Computed values

HISS gives a near-interface O dangling bond bonded to two Hf for a-HfO2 on 1L-WSe2 (1.6 Å into the a-HfO2 from interface 1) (remark: one site in one model; one charge is only metastable; the same calculation in HSE06 missed its lab check) a transition level above valence band of monolayer WSe2 (0/-1) of -0.85 eV.